The (001) surface of MgCuO2 (I41/amd) (4.5 Å film) was studied in LDA (remark: doubtful), where its distance between the top and bottom atomic planes of the slab equals 2.438 Å. AlGa₃In₂As₃P₃ (No. 1) was studied in PBE+D3 (remark: doubtful: it includes the strain energy of another functional's geometry), where its formation energy per atom equals -0.4 eV per atom. A 2D form of 2H-PbI₂ (N = 3 layers) was studied in LDA, where its VBM depth below vacuum equals 6.4 eV. double perovskite RuLa₂LiO₆ (010) (11.6 Å slab) was studied in optB88-vdW (remark: not the ground state), where its net spin moment equals 0.3 Bohr magnetons per atom. Within LDA, a 2D form of C (No. 166) (N = 3 layers) is found to have a cleavage energy of 0.1 J/m². corundum-type Ti₂O₃ (0001) (No. 167) (4.6 Å slab) was studied in PBE, where its density of states within about 0.2 eV of the Fermi energy equals 0.633 states/eV per atom. Within PBE+D3(BJ), a sheet of Ca2FeO3Cl (P4/nmm) (2 layers) is found to have a cleavage energy of 0.5 J/m². Within LDA, a 2D form of Ge₂SSe (No. 26) (N = 2 layers) (remark: doubtful) is found to have an electron affinity (EA) of 3.7 eV.